{"compound": "Ta(110) on ThO2(111) (fluorite structure)", "method": "r2SCAN+rVV10 with HSE06 band edges", "n-type Schottky barrier [eV]": 1.73}
{"compound": "Ta6Ni7", "space_group": "R-3m", "system": "(10-11) surface", "method": "DFT (r2SCAN)", "surface energy [J m-2]": 2.81}
{"compound": "cubic CdS(110)/tetragonal GeO₂(110) heterojunction", "method": "r2SCAN+rVV10 with HSE06 band edges", "valence band offset ΔE_v (positive if lower in GeO₂) [eV]": 2.30, "conduction band offset ΔE_c (positive if lower in GeO₂) [eV]": 0.663}
{"compound": "MgBe₂N₂", "space_group": "P3̄m1, no. 164", "method": "vdW-DF-cx", "exothermicity of the reaction with Mg(s) [eV per Mg atom]": 0.00}
{"compound": "Rh(100)/single-layer MoS₂ junction", "method": "r2SCAN+rVV10 with HSE06 band edges", "remark": "this method failed a lab check: a barrier's change between two contacts, against spectra", "n-type Schottky barrier [eV]": 0.880, "p-type Schottky barrier [eV]": 1.20}
{"compound": "Fm-3m CsF(100) on Cmcm SnSe(010)", "method": "r2SCAN+rVV10 with HSE06 band edges", "valence band offset ΔE_v (positive if lower in SnSe) [eV]": -3.20, "conduction band offset ΔE_c (positive if lower in SnSe) [eV]": 3.66}
{"compound": "film of Pt(111) on Cu(111), lattice match 2", "method": "r2SCAN+rVV10", "work of separation W_sep [J m-2]": 4.09, "d_min (film–substrate) [angstrom]": 2.42, "contact potential difference V_CPD [eV]": 0.853}
{"compound": "W₂Be", "space_group": "I4/mcm, no. 140", "method": "DFT-PBEsol", "calculated electronic band gap [eV]": 0.00}
{"compound": "film of NaF(100) on MgV₂O₆(001)", "method": "r2SCAN+rVV10", "work of separation W_sep [J m-2]": 0.586, "d_min (film–substrate) [angstrom]": 2.08, "interface dipole Δ [eV]": -1.71}
{"compound": "film of BaZnO₂(101̄0) on Bi₂O₂Se(101)", "method": "r2SCAN+rVV10", "work of separation W_sep [J m-2]": 1.12, "d_min (film–substrate) [angstrom]": 2.00, "interface dipole Δ [eV]": -0.679}
{"compound": "CaZrO₃", "space_group": "R3̄, no. 148", "measured": "CaZrO3 (Pnma): formation enthalpy -3.6591 eV/atom (298 K)", "method": "DFT (r2SCAN)", "heat of formation [eV per atom]": -3.58}
{"compound": "InSb₀.₁₂₅As₀.₈₇₅/AlSb, (001) orientation, at the in-plane lattice constant of In₀.₈₇₅Al₀.₁₂₅As", "method": "HSE06 + spin-orbit coupling", "conduction band offset ΔE_c (positive if lower in InSb0.125As0.875) [eV]": 1.28, "valence band offset ΔE_v (positive if lower in AlSb) [eV]": -0.0801, "calculated energy gap of InSb0.125As0.875 [eV]": 0.138, "calculated energy gap of AlSb [eV]": 1.33}